Formula & Symmetry & Functional & Result \\
\hline
Mg$_5$B$_6$O$_{14}$ & P$\bar{1}$ & r²SCAN, at 300 K with vibrations & r2SCAN volume at 300 K including vibrational effects 9.81 Å³ per atom \\
B$_5$PSe$_2$S$_2$ & P3m1 & HSE06 & calculated electronic band gap 1.92 eV \\